Computed values

monoclinic TlSbF4 (C2) | r2SCAN | softest optical mode frequency at q = 0 (negative if unstable) 43.43 1/cm | one-third of the trace of the high-frequency dielectric tensor 2.827 | zero-frequency electronic refractive index (directional average) 1.681
monoclinic InAl3Bi4 (Cm) | PET-OMAD-S (machine-learned potential) | softest optical mode frequency at q = 0 (negative if unstable) 28.78 1/cm
NiAs-type baria (P6_3/mmc) | AM05 | softest optical mode frequency at q = 0 (negative if unstable) 83.09 1/cm
TiRh3 (Pm-3m) | HSE06 | softest optical mode frequency at q = 0 (negative if unstable) 169.8 1/cm
tetragonal cobalt disilicide (I4/mcm), at 3 GPa | PBEsol | softest optical mode frequency at q = 0 (negative if unstable) 177.9 1/cm
hexagonal zirconium monotelluride (P-6m2) | LDA | softest optical mode frequency at q = 0 (negative if unstable) 211.2 1/cm
cubic Cs3SeO4H (P-43m) | AM05 | softest optical mode frequency at q = 0 (negative if unstable) 30.00 1/cm | one-third of the trace of the high-frequency dielectric tensor 2.689 | zero-frequency electronic refractive index (directional average) 1.640 | signed birefringence (nε − nω) 0.000
monoclinic CsRb2NbSe3Te (Cm), +1% uniaxial strain along [010] | HISS | softest optical mode frequency at q = 0 (negative if unstable) 27.68 1/cm
monoclinic C2BiO3 (C2/m), -2.4% biaxial strain in the (100) plane | r2SCAN+D3(BJ) | softest optical mode frequency at q = 0 (negative if unstable) 30.59 1/cm
tetragonal AcZn2PN4 (I-42m), +2.25% biaxial strain in the (100) plane, other dimensions held | r2SCAN | softest optical mode frequency at q = 0 (negative if unstable) 133.3 1/cm | one-third of the trace of the high-frequency dielectric tensor 6.198 | zero-frequency electronic refractive index (directional average) 2.490
LaFBr2 (P63/mmc) | BEEF-vdW | softest optical mode frequency at q = 0 (negative if unstable) 15.23 1/cm
Zr2NbMoC3 (R3m) | SevenNet-l3i5 (machine-learned potential) | softest optical mode frequency at q = 0 (negative if unstable) 89.84 1/cm